DFT results

InP (F-43m), in tension along [210], other stresses relaxed
functional: r²SCAN
shortest In-P distance (among the unstrained crystal's neighbours, at the highest stress): 2.55 Å
longest In-P distance (among the unstrained crystal's neighbours, at the highest stress): 2.80 Å